{"formula": "La5PdAg4", "sg": "#123", "xc": "DFT (r2SCAN)", "ρλ along the worst axis [×10⁻¹⁶ Ω m²]": 15.4}
{"formula": "CuRuO3F", "sg": "#2", "xc": "DFT (r2SCAN)", "ratio of bulk modulus to shear modulus": 2.00, "v_l [km s⁻¹]": 5.62, "transverse sound velocity [km s⁻¹]": 3.08, "average sound velocity [km s⁻¹]": 3.43, "θ_D [K]": 453, "κ_L,min [W/(m K)]": 1.3}
{"formula": "C5H8BrCuF2NO2", "sg": "P21/m", "xc": "r2SCAN+rVV10", "stiffness coefficient c46 [GPa]": 0.3}
{"formula": "BaOs4Sb12", "sg": "Im-3", "xc": "DFT (r2SCAN)", "5p orbital population per Ba atom (occupied states)": 6.0, "centroid of the occupied Ba 5p PDOS (E_F = 0) [eV]": -13.47, "5d orbital population per Os atom (occupied states)": 7.4, "centroid of the occupied Os 5d PDOS (E_F = 0) [eV]": -1.83, "5s orbital population per Sb atom (occupied states)": 1.7, "centroid of the occupied Sb 5s PDOS (E_F = 0) [eV]": -9.01}
{"formula": "RbMg2Cd2As3", "sg": "#166", "xc": "r2SCAN+rVV10", "cell volume per atom [Å³/atom]": 26.1}
{"formula": "Sr3Be2O5", "sg": "P21/c", "xc": "DFT (r2SCAN)", "stiffness coefficient c44 [GPa]": 73.8, "stiffness coefficient c55 [GPa]": 54.0, "stiffness coefficient c66 [GPa]": 49.8, "stiffness coefficient c15 [GPa]": 32.6, "stiffness coefficient c25 [GPa]": 15.4, "stiffness coefficient c35 [GPa]": 43.3}
{"formula": "ordered Sn0.75Ge0.25S", "sg": "#6", "xc": "r2SCAN+rVV10", "elastic shear modulus [GPa]": 22.5, "Young's modulus [GPa]": 54.7, "ν": 0.22, "ρ_calc [g/cm^3]": 4.89, "incompressibility K [GPa]": 29.8, "universal anisotropy factor A_U": 1.6}
{"formula": "La2Mg4IrAu", "sg": "#38", "xc": "DFT (r2SCAN)", "theoretical VBM–CBM gap [eV]": 0.00}